First-principles data

gas-phase dissociative ionization e⁻ + RuH(iPr-amd)(CO)2 → RuH(iPr-amd)(CO) + CO⁺ + 2 e⁻, iPr-amd: N,N'-diisopropylacetamidinato
functional: PBE0-D3(BJ)//ωB97X-D3(BJ)
remark: not checked against measurements
thermochemical threshold energy at 0 K: 16.39 eV

gas-phase dissociative electron attachment e⁻ + Ge(MeCp)2 → Ge(MeCp)⁻ (rearranged) + MeCp
functional: r²SCAN-D4//ωB97X-D3(BJ)
remark: not checked against measurements
thermochemical threshold energy at 0 K: 1.83 eV

dissociative attachment process e + MgH(NiPr2) → H⁻ + Mg(NiPr2) in the gas phase
functional: B2GP-PLYP-D3(BJ)//ωB97X-D3(BJ)
remark: not checked against measurements
thermochemical threshold energy at 0 K: 2.43 eV

gas-phase ion-pair formation e⁻ + Hf(OMe)4(thf) → Hf(OMe)4⁻ + THF⁺ + e⁻, thf: tetrahydrofuran
functional: PBE0-D3(BJ)//ωB97X-D3(BJ)
remark: not checked against measurements
thermochemical threshold energy at 0 K: 10.23 eV

gas-phase Cr(CO)5⁺ production via e⁻ + Cr(CO)5(PF3) → Cr(CO)5⁺ + PF3 + 2e⁻
functional: B2GP-PLYP-D3(BJ)//ωB97X-D3(BJ)
remark: not checked against measurements; the double hybrid and the other functionals disagree; a ground state's spin is unsure
thermochemical threshold energy at 0 K: 10.93 eV

gas-phase dissociative ionization e⁻ + LaH(NMe2)2 → LaH(NMe2) + NMe2⁺ (rearranged) + 2 e⁻
functional: r²SCAN-D4//ωB97X-D3(BJ)
remark: not checked against measurements
thermochemical threshold energy at 0 K: 9.32 eV

gas-phase dissociative ionization e⁻ + Ni(dmae)2 → Ni(dmae)⁺ + dmae + 2 e⁻, dmae: 2-dimethylaminoethoxo
functional: r²SCAN-D4//ωB97X-D3(BJ)
remark: not checked against measurements
thermochemical threshold energy at 0 K: 10.68 eV

gas-phase dissociative ionization e⁻ + AlCl2(iPr-amd) → AlCl2⁺ + iPr-amd + 2 e⁻, iPr-amd: N,N'-diisopropylacetamidinato
functional: B2GP-PLYP-D3(BJ)//ωB97X-D3(BJ)
remark: not checked against measurements
thermochemical threshold energy at 0 K: 13.40 eV

the gas-phase dissociative ionization e⁻ + ZrCl3(hfac) → ZrCl3 + hfac⁺ (rearranged) + 2 e⁻, hfac: hexafluoroacetylacetonato
functional: r²SCAN-D4//ωB97X-D3(BJ)
remark: not checked against measurements
thermochemical threshold energy at 0 K: 15.12 eV

TiF3(AsH3)⁺ formation from gas-phase TiF4(AsH3) (e⁻ + TiF4(AsH3) → TiF3(AsH3)⁺ + F + 2e⁻)
functional: CCSD(T)//ωB97X-D3(BJ)
remark: not checked against measurements; some of this molecule's thresholds have a large triples correction
thermochemical threshold energy at 0 K: 12.92 eV

the gas-phase dissociative ionization e⁻ + TiCl3(dmp) → TiCl3⁺ + dmp + 2 e⁻, dmp: 3-dimethylaminopropyl
functional: B2GP-PLYP-D3(BJ)//ωB97X-D3(BJ)
remark: not checked against measurements
thermochemical threshold energy at 0 K: 11.76 eV

the gas-phase dissociative ionization e⁻ + Co(vtms)(CO)2(NO) → Co(CO)2(NO)⁺ + SiMe3(vinyl) + 2 e⁻, vtms: vinyltrimethylsilane
functional: r²SCAN-D4//ωB97X-D3(BJ)
remark: not checked against measurements
thermochemical threshold energy at 0 K: 9.60 eV

gas-phase dissociative electron attachment e⁻ + AlCl2(NEt2) → AlCl(NEt2) + Cl⁻
functional: CCSD(T)//ωB97X-D3(BJ)
remark: not checked against measurements
thermochemical threshold energy at 0 K: 1.60 eV

gas-phase dissociative ionization e⁻ + ZrCpBr2 → ZrBr2⁺ + Cp + 2 e⁻
functional: CCSD(T)//ωB97X-D3(BJ)
remark: not checked against measurements
thermochemical threshold energy at 0 K: 12.11 eV

gas-phase dissociative ionization e⁻ + Ru(NH2)(hfac)(CO)2 → Ru(NH2)(CO)2⁺ + hfac + 2 e⁻, hfac: hexafluoroacetylacetonato
functional: B2GP-PLYP-D3(BJ)//ωB97X-D3(BJ)
remark: not checked against measurements; a ground state's spin is unsure
thermochemical threshold energy at 0 K: 11.88 eV

gas-phase dissociative ionization e⁻ + SiCl2(NMe2) → SiCl2 + NMe2⁺ (rearranged) + 2 e⁻
functional: ωB97M-V//ωB97X-D3(BJ)
remark: not checked against measurements
thermochemical threshold energy at 0 K: 7.87 eV

the gas-phase dissociative electron attachment e⁻ + Hf(OMe)4(OMe2) → Hf(OMe)3(OMe2) + OCH3⁻
functional: PBE0-D3(BJ)//ωB97X-D3(BJ)
remark: not checked against measurements
thermochemical threshold energy at 0 K: 3.51 eV

gas-phase dissociative electron attachment e⁻ + LaCl2(OEt) → LaCl2 + OEt⁻
functional: CCSD(T)//ωB97X-D3(BJ)
remark: not checked against measurements
thermochemical threshold energy at 0 K: 3.43 eV

the gas-phase dissociative ionization e⁻ + [MgBr2]2 → MgBr2⁺ + MgBr2 + 2 e⁻
functional: CCSD(T)//ωB97X-D3(BJ)
remark: not checked against measurements
thermochemical threshold energy at 0 K: 12.17 eV

gas-phase ion-pair formation e⁻ + nacnac → CH3NCCHC(CH3)NCH3⁺ + CH3⁻ + e⁻, parent molecule: the neutral radical of the N,N'-dimethyl-2,4-pentanediiminato ligand
functional: CCSD(T)//ωB97X-D3(BJ)
remark: not checked against measurements
thermochemical threshold energy at 0 K: 8.98 eV

gas-phase dissociative ionization e⁻ + SnCl3(SMe) → SnCl3 + SMe⁺ (rearranged) + 2 e⁻
functional: B2GP-PLYP-D3(BJ)//ωB97X-D3(BJ)
remark: not checked against measurements
thermochemical threshold energy at 0 K: 10.65 eV

dissociative electron attachment to gas-phase W(PF3)4 forming PF3⁻ and W(PF3)3
functional: B2GP-PLYP-D3(BJ)//ωB97X-D3(BJ)
remark: not checked against measurements
thermochemical threshold energy at 0 K: 2.29 eV

dissociative electron attachment to gas-phase CuCl(NH3) giving Cu(NH3)⁻ (a weakly bound complex of fragments) + Cl
functional: B2GP-PLYP-D3(BJ)//ωB97X-D3(BJ)
remark: not checked against measurements
thermochemical threshold energy at 0 K: 4.22 eV

the gas-phase ion-pair formation e⁻ + Mg(OiPr)2 → Mg(OiPr)⁻ + OiPr⁺ (rearranged) + e⁻
functional: PBE0-D3(BJ)//ωB97X-D3(BJ)
remark: not checked against measurements
thermochemical threshold energy at 0 K: 8.27 eV

gas-phase ion-pair formation e⁻ + ZrF(NMe2)2 → ZrF(NMe2)⁻ + NMe2⁺ (rearranged) + e⁻
functional: B2GP-PLYP-D3(BJ)//ωB97X-D3(BJ)
remark: not checked against measurements
thermochemical threshold energy at 0 K: 9.21 eV

gas-phase ion-pair formation e⁻ + W(CO)5(SMe2) → W(CO)4(SMe2)⁻ + CO⁺ + e⁻
functional: ωB97M-V//ωB97X-D3(BJ)
remark: not checked against measurements
thermochemical threshold energy at 0 K: 14.61 eV

gas-phase ion-pair formation e⁻ + GaMe(NEt2) → Ga(NEt2)⁺ + CH3⁻ + e⁻
functional: CCSD(T)//ωB97X-D3(BJ)
remark: not checked against measurements
thermochemical threshold energy at 0 K: 8.39 eV

gas-phase dissociative ionization e⁻ + Cu(nacnac)(SMe2) → Cu(SMe2)⁺ + nacnac + 2 e⁻, nacnac: N,N'-dimethyl-2,4-pentanediiminato
functional: ωB97M-V//ωB97X-D3(BJ)
remark: not checked against measurements
thermochemical threshold energy at 0 K: 9.49 eV

gas-phase ion-pair formation e⁻ + NiH(iPr-amd) → NiH⁻ + iPr-amd⁺ (rearranged) + e⁻, iPr-amd: N,N'-diisopropylacetamidinato
functional: PBE0-D3(BJ)//ωB97X-D3(BJ)
remark: not checked against measurements; a ground state's spin is unsure
thermochemical threshold energy at 0 K: 8.13 eV

gas-phase dissociative electron attachment e⁻ + InBr3(OMe2) → InBr2(OMe2)⁻ + Br
functional: CCSD(T)//ωB97X-D3(BJ)
remark: not checked against measurements
thermochemical threshold energy at 0 K: 0.52 eV

gas-phase dissociative ionization e⁻ + Hf(NMe2)2(OH)2 → Hf(NMe2)(OH)2 + NMe2⁺ (rearranged) + 2 e⁻
functional: r²SCAN-D4//ωB97X-D3(BJ)
remark: not checked against measurements
thermochemical threshold energy at 0 K: 9.68 eV

the gas-phase dissociative electron attachment e⁻ + TiCl3(hmds) → TiCl2(hmds)⁻ + Cl, hmds: bis(trimethylsilyl)amido
functional: B2GP-PLYP-D3(BJ)//ωB97X-D3(BJ)
remark: not checked against measurements
thermochemical threshold energy at 0 K: 2.80 eV